{"compound": "NaBiS2", "space_group": "Fdd2", "method": "r2SCAN+rVV10", "atomic volume [Å^3/atom]": 23.5}
{"compound": "BaZrSeS2", "space_group": "Pnma", "method": "r2SCAN+rVV10", "formation energy per atom [eV per atom]": -2.08}